Computed values

PbZrN$_{2}$ (#166) was studied in vdW-DF3-opt2, where its K$_{0}$ equals 154 GPa.

Within MACE-MPA-0 (machine-learned potential), RuNi$_{2}$Cu$_{2}$ (#44) is found to have a K$_{0}$ of 174 GPa.

Within rVV10, NbWMoS$_{6}$ (#8) is found to have a K$_{0}$ of 57 GPa.

LaRuSnSi (P21/m) was studied in r²SCAN, where its K$_{0}$ equals 107 GPa.

Within GGA-PBEsol, Pb$_{3}$CdSe$_{4}$ (#123) is found to have a K$_{0}$ of 55 GPa.

Within HSEsol+SOC, ZrGaAl$_{2}$ (#123) is found to have a K$_{0}$ of 112 GPa.

Within PET-OMat-S (machine-learned potential), TiW$_{2}$Mo$_{4}$Al (#160) (R3m ordered phase, 75% dissimilar pairs) is found to have a K$_{0}$ of 217 GPa.

Within MACE-MPA-0 (machine-learned potential), K7CuO4 (Imm2) (remark: doubtful: it relaxed to a cell whose proportions differ from the given one's by over 8%) is found to have a K$_{0}$ of 18 GPa.

HfVSi (P4/nmm) was studied in GGA-PBEsol, where its K$_{0}$ equals 175 GPa.

Within r²SCAN, AgNi$_{4}$Sn (#216) is found to have a K$_{0}$ of 163 GPa.

Ta$_{5}$W$_{2}$ (#139) was studied in PET-OMAD-S (machine-learned potential), where its K$_{0}$ equals 203 GPa.

Ni$_{6}$InO$_{8}$ (#225) was studied in MACE-MPA-0 (machine-learned potential), where its K$_{0}$ equals 86 GPa.

Within PET-OMat-S (machine-learned potential), Y4AuAl3 (Pmm2) is found to have a K$_{0}$ of 63 GPa.

Within r²SCAN, ZrPd$_{3}$ (#221) is found to have a K$_{0}$ of 188 GPa.

Within PET-OMat-S (machine-learned potential), TiCu6Al (Pmm2) is found to have a K$_{0}$ of 138 GPa.

HgB$_{4}$O$_{7}$ (#63) was studied in r²SCAN, where its K$_{0}$ equals 217 GPa.

LaCdPS (R-3m) (on the lattice of LaZnPS) was studied in GGA-PBEsol, where its K$_{0}$ equals 89 GPa.

Within SevenNet-0+D3(BJ) (machine-learned potential), LiLuF$_{4}$ (#13) is found to have a K$_{0}$ of 91 GPa. Measurements on LiLuF4 (tetragonal I4_1/a, I41/a) find a bulk modulus of 85 GPa (Birch-Murnaghan fit to experimental P-V data).

Within r²SCAN, HfPtSi (P-62m) (on the lattice of TiPtSi) is found to have a K$_{0}$ of 287 GPa.

Within GGA-PBEsol, Ca$_{2}$Ir$_{4}$ZnSi$_{3}$ (#115) (in the Ca$_{2}$Ir$_{4}$ZnGe$_{3}$ lattice) is found to have a K$_{0}$ of 124 GPa.

Within SOGGA11, MgZrS$_{2}$ (#194) (in the MgZrSe$_{2}$ lattice) is found to have a K$_{0}$ of 53 GPa.

Within rev-vdW-DF2, vacancy-ordered double perovskite Rb$_{2}$PdBr$_{6}$ is found to have a K$_{0}$ of 17 GPa.

Within PET-OMAD-S+D3(BJ) (machine-learned potential), AlOBr (#59) is found to have a K$_{0}$ of 61 GPa.

ZrPt6Ag (P4/mmm) was studied in PET-OMat-S (machine-learned potential), where its K$_{0}$ equals 202 GPa.

Cu$_{2}$HgSiSTe$_{3}$ (#8) was studied in r²SCAN, where its K$_{0}$ equals 54 GPa.

Within SevenNet-l3i5 (machine-learned potential), LiNa$_{2}$F$_{4}$ (#227) is found to have a K$_{0}$ of 35 GPa.

NbWGaC (#6) was studied in PET-MAD-S 1.6 (machine-learned potential), where its K$_{0}$ equals 196 GPa.

TiNbMo$_{3}$Al$_{3}$ (#25) was studied in PET-OMat-S (machine-learned potential), where its K$_{0}$ equals 161 GPa.

Within rVV10, CuGa$_{2}$S$_{4}$ (#164) (in the CrGa$_{2}$S$_{4}$ lattice) is found to have a K$_{0}$ of 41 GPa.

Within GGA-PBEsol, CaLaAu$_{2}$Pb$_{2}$ (#164) is found to have a K$_{0}$ of 63 GPa.

Within MACE-MPA-0 (machine-learned potential), B$_{4}$PAsSb$_{2}$ (#38) (external pressure of 1 GPa) is found to have a K$_{0}$ of 141 GPa.

Y$_{3}$ScO$_{6}$ (#148) was studied in MACE-MPA-0 (machine-learned potential), where its K$_{0}$ equals 140 GPa.